DFT-r2SCAN gives Na2Cu2SnS4 in C2/m, #12 a mean atoms-in-molecules (AIM) basin volume for Na of 9.8 Å^3, a mean atoms-in-molecules (AIM) basin volume for Cu of 12.8 Å^3, a mean atoms-in-molecules (AIM) basin volume for Sn of 15.1 Å^3 and a mean atoms-in-molecules (AIM) basin volume for S of 28.2 Å^3.

DFT-r2SCAN gives Y5Te in Cm a mean atoms-in-molecules (AIM) basin volume for Y of 31.0 Å^3 and a mean atoms-in-molecules (AIM) basin volume for Te of 38.8 Å^3.

DFT-r2SCAN predicts that LaSc2Mg in Immm, #71 has a mean atoms-in-molecules (AIM) basin volume for La of 32.4 Å^3, a mean atoms-in-molecules (AIM) basin volume for Sc of 25.6 Å^3 and a mean atoms-in-molecules (AIM) basin volume for Mg of 26.8 Å^3.

DFT-r2SCAN predicts that TaIrGe in F-43m has a mean atoms-in-molecules (AIM) basin volume for Ta of 14.3 Å^3, a mean atoms-in-molecules (AIM) basin volume for Ir of 22.7 Å^3 and a mean atoms-in-molecules (AIM) basin volume for Ge of 16.6 Å^3.

r2SCAN+rVV10 gives BiAuSnTe3 in P21/m a mean atoms-in-molecules (AIM) basin volume for Bi of 26.0 Å^3, a mean atoms-in-molecules (AIM) basin volume for Au of 22.2 Å^3, a mean atoms-in-molecules (AIM) basin volume for Sn of 25.7 Å^3 and a mean atoms-in-molecules (AIM) basin volume for Te of 36.9 Å^3.

DFT-r2SCAN gives LaC2AtO6 in C2/c a mean atoms-in-molecules (AIM) basin volume for La of 18.9 Å^3, a mean atoms-in-molecules (AIM) basin volume for C of 2.8 Å^3, a mean atoms-in-molecules (AIM) basin volume for At of 37.5 Å^3 and a mean atoms-in-molecules (AIM) basin volume for O of 15.3 Å^3.

DFT-r2SCAN predicts that TiCrAl6 in P4/mmm has a mean atoms-in-molecules (AIM) basin volume for Ti of 12.2 Å^3, a mean atoms-in-molecules (AIM) basin volume for Cr of 14.9 Å^3 and a mean atoms-in-molecules (AIM) basin volume for Al of 15.8 Å^3.

r2SCAN+rVV10 predicts that RbLaSiTe4 in P21/m, #11 has a mean atoms-in-molecules (AIM) basin volume for Rb of 30.0 Å^3, a mean atoms-in-molecules (AIM) basin volume for La of 24.0 Å^3, a mean atoms-in-molecules (AIM) basin volume for Si of 14.8 Å^3 and a mean atoms-in-molecules (AIM) basin volume for Te of 46.7 Å^3.

DFT-r2SCAN gives Ba2Sr2Mg3 in R-3m a mean atoms-in-molecules (AIM) basin volume for Ba of 38.2 Å^3, a mean atoms-in-molecules (AIM) basin volume for Sr of 33.7 Å^3 and a mean atoms-in-molecules (AIM) basin volume for Mg of 56.6 Å^3.

DFT-r2SCAN gives La2Ni7Ga12 in P-6, #174 a mean atoms-in-molecules (AIM) basin volume for La of 20.8 Å^3, a mean atoms-in-molecules (AIM) basin volume for Ni of 14.4 Å^3 and a mean atoms-in-molecules (AIM) basin volume for Ga of 14.9 Å^3.

r2SCAN+rVV10 gives Cs2Sr2SbP in P4mm a mean atoms-in-molecules (AIM) basin volume for Cs of 44.9 Å^3, a mean atoms-in-molecules (AIM) basin volume for Sr of 22.5 Å^3, a mean atoms-in-molecules (AIM) basin volume for Sb of 64.5 Å^3 and a mean atoms-in-molecules (AIM) basin volume for P of 54.1 Å^3.

r2SCAN+rVV10 predicts that Ag2HgICl3 in Cm has a mean atoms-in-molecules (AIM) basin volume for Ag of 19.4 Å^3, a mean atoms-in-molecules (AIM) basin volume for Hg of 22.2 Å^3, a mean atoms-in-molecules (AIM) basin volume for I of 37.6 Å^3 and a mean atoms-in-molecules (AIM) basin volume for Cl of 26.9 Å^3.

DFT-r2SCAN predicts that CoZn4 in I4/m, #87 has a mean atoms-in-molecules (AIM) basin volume for Co of 13.2 Å^3 and a mean atoms-in-molecules (AIM) basin volume for Zn of 12.9 Å^3.

DFT-r2SCAN gives YMg2CuAu4 in R-3m, #166 a mean atoms-in-molecules (AIM) basin volume for Y of 15.5 Å^3, a mean atoms-in-molecules (AIM) basin volume for Mg of 5.8 Å^3, a mean atoms-in-molecules (AIM) basin volume for Cu of 12.4 Å^3 and a mean atoms-in-molecules (AIM) basin volume for Au of 27.3 Å^3.

DFT-r2SCAN predicts that beta-V4As3 has a mean atoms-in-molecules (AIM) basin volume for V of 11.1 Å^3 and a mean atoms-in-molecules (AIM) basin volume for As of 21.4 Å^3.

DFT-r2SCAN predicts that orthorhombic barium orthosilicate has a mean atoms-in-molecules (AIM) basin volume for Ba of 23.2 Å^3, a mean atoms-in-molecules (AIM) basin volume for Si of 2.8 Å^3 and a mean atoms-in-molecules (AIM) basin volume for O of 15.7 Å^3.

DFT-r2SCAN predicts that CaZnGe in P63/mmc, #194 has a mean atoms-in-molecules (AIM) basin volume for Ca of 14.4 Å^3, a mean atoms-in-molecules (AIM) basin volume for Zn of 19.6 Å^3 and a mean atoms-in-molecules (AIM) basin volume for Ge of 30.8 Å^3.

DFT-r2SCAN predicts that YPdAg2 in Cmcm, #63 has a mean atoms-in-molecules (AIM) basin volume for Y of 16.0 Å^3, a mean atoms-in-molecules (AIM) basin volume for Pd of 20.4 Å^3 and a mean atoms-in-molecules (AIM) basin volume for Ag of 21.8 Å^3.

DFT-r2SCAN predicts that La3Mg2TaO9 in P21/c, #14 has a mean atoms-in-molecules (AIM) basin volume for La of 17.8 Å^3, a mean atoms-in-molecules (AIM) basin volume for Mg of 4.5 Å^3, a mean atoms-in-molecules (AIM) basin volume for Ta of 8.8 Å^3 and a mean atoms-in-molecules (AIM) basin volume for O of 13.3 Å^3.

DFT-r2SCAN gives Ba3Sr2Al5Sn in P-6m2, #187 a mean atoms-in-molecules (AIM) basin volume for Ba of 31.6 Å^3, a mean atoms-in-molecules (AIM) basin volume for Sr of 21.6 Å^3, a mean atoms-in-molecules (AIM) basin volume for Al of 29.0 Å^3 and a mean atoms-in-molecules (AIM) basin volume for Sn of 59.4 Å^3.

DFT-r2SCAN gives Pd3Cd2In2 in R-3m, #166 a mean atoms-in-molecules (AIM) basin volume for Pd of 19.0 Å^3, a mean atoms-in-molecules (AIM) basin volume for Cd of 20.0 Å^3 and a mean atoms-in-molecules (AIM) basin volume for In of 17.5 Å^3.

DFT-r2SCAN predicts that Ag2ZnF8 in P21/c, #14 has a mean atoms-in-molecules (AIM) basin volume for Ag of 14.2 Å^3, a mean atoms-in-molecules (AIM) basin volume for Zn of 8.4 Å^3 and a mean atoms-in-molecules (AIM) basin volume for F of 13.8 Å^3.

r2SCAN+rVV10 predicts that CuTeSeCl in P21/c, #14 has a mean atoms-in-molecules (AIM) basin volume for Cu of 14.6 Å^3, a mean atoms-in-molecules (AIM) basin volume for Te of 30.1 Å^3, a mean atoms-in-molecules (AIM) basin volume for Se of 28.6 Å^3 and a mean atoms-in-molecules (AIM) basin volume for Cl of 26.5 Å^3.

DFT-r2SCAN gives Ba3H5I in Cmcm, #63 a mean atoms-in-molecules (AIM) basin volume for Ba of 27.5 Å^3, a mean atoms-in-molecules (AIM) basin volume for H of 13.3 Å^3 and a mean atoms-in-molecules (AIM) basin volume for I of 48.6 Å^3.

DFT-r2SCAN gives Pt2SnSi in Pmmn, #59 a mean atoms-in-molecules (AIM) basin volume for Pt of 21.1 Å^3, a mean atoms-in-molecules (AIM) basin volume for Sn of 18.7 Å^3 and a mean atoms-in-molecules (AIM) basin volume for Si of 10.9 Å^3.

r2SCAN+U+rVV10 gives Cs4NaCr3Br12 in Im-3m, #229 a mean atoms-in-molecules (AIM) basin volume for Cs of 36.3 Å^3, a mean atoms-in-molecules (AIM) basin volume for Na of 8.9 Å^3, a mean atoms-in-molecules (AIM) basin volume for Cr of 11.5 Å^3 and a mean atoms-in-molecules (AIM) basin volume for Br of 35.1 Å^3.

DFT-r2SCAN predicts that Ba2PbO3 in P-1, #2 has a mean atoms-in-molecules (AIM) basin volume for Ba of 26.1 Å^3, a mean atoms-in-molecules (AIM) basin volume for Pb of 30.1 Å^3 and a mean atoms-in-molecules (AIM) basin volume for O of 17.4 Å^3.

r2SCAN+rVV10 gives CsRb2RuCl6 in R-3m a mean atoms-in-molecules (AIM) basin volume for Cs of 37.4 Å^3, a mean atoms-in-molecules (AIM) basin volume for Rb of 27.5 Å^3, a mean atoms-in-molecules (AIM) basin volume for Ru of 13.4 Å^3 and a mean atoms-in-molecules (AIM) basin volume for Cl of 30.5 Å^3.

DFT-r2SCAN gives BiMnPtO6 in P42nm, #102 a mean atoms-in-molecules (AIM) basin volume for Bi of 13.5 Å^3, a mean atoms-in-molecules (AIM) basin volume for Mn of 7.4 Å^3, a mean atoms-in-molecules (AIM) basin volume for Pt of 12.7 Å^3 and a mean atoms-in-molecules (AIM) basin volume for O of 11.9 Å^3.

DFT-r2SCAN gives La5Ga3 in I4/mcm, #140 a mean atoms-in-molecules (AIM) basin volume for La of 28.5 Å^3 and a mean atoms-in-molecules (AIM) basin volume for Ga of 32.3 Å^3.

DFT-r2SCAN predicts that Mg5Pd4Pt in P4/mmm, #123 has a mean atoms-in-molecules (AIM) basin volume for Mg of 5.4 Å^3, a mean atoms-in-molecules (AIM) basin volume for Pd of 25.6 Å^3 and a mean atoms-in-molecules (AIM) basin volume for Pt of 27.0 Å^3.

r2SCAN+U+rVV10 predicts that Cu2RhBr6 in C2/m, #12 has a mean atoms-in-molecules (AIM) basin volume for Cu of 12.4 Å^3, a mean atoms-in-molecules (AIM) basin volume for Rh of 14.6 Å^3 and a mean atoms-in-molecules (AIM) basin volume for Br of 29.2 Å^3.